First-principles data

PBEsol+DMFT gives the (100) Ge2 Mg1 Ru2 surface in I4/mmm (4.2 Å slab) a largest lasting moment of a d shell in the paramagnet of 0.323 μB, a largest instantaneous moment of a d shell of 1.514 μB and a mass enhancement of the quasiparticles of 1.389.
DFT-LDA predicts that the (10-11) surface of LaC8 in P6/mmm (9.5 Å film) has a density of states within about 0.2 eV of the Fermi level of 0.267 states/eV per atom.
r2SCAN+SOC gives the (100) As2 Ba1 Ir1 Ru1 surface in I-4m2 (8.2 Å slab) a density of states within about 0.2 eV of the Fermi level of 0.543 states/eV per atom.
SG4 gives K at the Hf position in Hf1 Ni2 Si2 in I4/mmm (substituted fraction x = 1/5) a substitution energy of 4.43 eV.
GGA-PBEsol gives the (100) surface plane of potassium hydrosulfide (KHS) in Cmcm (4.6 Å slab) an electron affinity of 1.46 eV.
optB88-vdW predicts that the (100) Ni2 Pt2 W1 surface in C2/m (9.0 Å slab) has a work function of 4.95 eV.
GGA-PBEsol predicts that P substituting for Te in LaBiTe in P4/nmm (1 in 8) has a substitution energy of 1.57 eV.
r2SCAN+SOC gives Ga substituting for Ge in orthorhombic Cu2GeSe3 in Imm2 (1 in 5) a density of states within about 0.4 eV of the Fermi level of 0.240 states/eV per atom.
rev-vdW-DF2 gives Ga substituting for Zn (next to 4 Al, 4 Ta and 4 Zn) in Ta2Zn3Al3 in Pmmm (1 in 12) a density of states within about 0.4 eV of the Fermi level of 0.368 states/eV per atom.
r²SCAN gives Ca1 Ni1 O8 Sc4 in R3m a largest spin moment on one atom of 1.667 μB.
HSE predicts that C4 Si1 Ta1 Zr2 in P3m1 has a density of states within about 0.4 eV of the Fermi level of 0.285 states/eV per atom.
HSE12 gives La2PtN2 in I4/mmm a theoretical widest gap near the Fermi level of 0.437 eV and a theoretical gap between filled and empty levels of 0.437 eV.
HSE gives Al1 Ca1 Ir2 Zr1 in I-4m2 (remark: doubtful: it includes the strain energy of another functional's geometry) a formation energy of -0.81 eV/atom.
r²SCAN gives a neutral N-site vacancy in N1 Ti3 Zr1 in Pm-3m (calculated in a cell of 35 atoms) a density of states within about 0.4 eV of the Fermi level of 0.909 states/eV per atom.
r2SCAN+SOC predicts that Nb5 W3 in Cmmm has a density of states within about 0.4 eV of the Fermi level of 0.910 states/eV per atom.
rev-vdW-DF2 predicts that N3 Nb2 Ta3 V1 in Cm has a density of states within about 0.4 eV of the Fermi level of 0.465 states/eV per atom and an energy of mixing from TaNbN and TaVN in the Cm structure of 8.054 meV/atom.